DFT results

[r2SCAN on a learned potential's paths] gurimite (barium orthovanadate), migration of the Ba vacancy, ion charge: 2, path: the easiest that leads in all three directions: energy barrier for 3D migration = 2.97 eV
[r2SCAN on a learned potential's paths] Ba6NiCu (P-31c), migration of the Ba vacancy, path: the easiest that leads in all three directions: energy barrier for 3D migration = 0.42 eV
[r2SCAN on a learned potential's paths] CaIrO3 (Cmcm), O migration by the vacancy mechanism, path: the easiest that leads in all three directions: energy barrier for 3D migration = 2.61 eV
[r2SCAN+rVV10 on a learned potential's paths] La3CuSiSe7 (P63), migration of the Cu interstitial, ion charge: 1, path: the easiest that leads in all three directions: energy barrier for 3D migration = 0.37 eV
[r2SCAN+U on a learned potential's paths] 2H-AgCoO2 (P63/mmc), Ag migration by the interstitial mechanism, charge: 1, path: the easiest that leads in all three directions: energy barrier for 3D migration = 5.69 eV
[r2SCAN on a learned potential's paths] palladium diphosphide (C2/c), migration of the P vacancy, path: the easiest that leads in all three directions: energy barrier for 3D migration = 2.81 eV
[r2SCAN on a learned potential's paths] ScTi2Ga4 (I4/mmm), Ga migration by the vacancy mechanism, path: the easiest that leads in all three directions: energy barrier for 3D migration = 0.81 eV
[r2SCAN on a learned potential's paths] zirconium digermanide (Cmcm), migration of the Ge interstitial, path: the easiest that leads in all three directions: energy barrier for 3D migration = 1.26 eV
[r2SCAN on a learned potential's paths] WC-type ruthenium monoboride, migration of the B interstitial, path: the easiest that leads in all three directions: energy barrier for 3D migration = 2.94 eV
[r2SCAN on a learned potential's paths] EuHg3 (P63/mmc), migration of the Hg vacancy, path: the easiest that leads in all three directions: energy barrier for 3D migration = 0.36 eV
[r2SCAN on a learned potential's paths] silver bismuth tungstate (C2/m), migration of the Ag interstitial, ion charge: 1, path: the easiest that leads in all three directions: energy barrier for 3D migration = 2.01 eV
[r2SCAN on a learned potential's paths] BiZn2O2(PO4) (Pnma), Zn migration by the interstitial mechanism, charge: 2, path: the easiest that leads in all three directions: energy barrier for 3D migration = 0.68 eV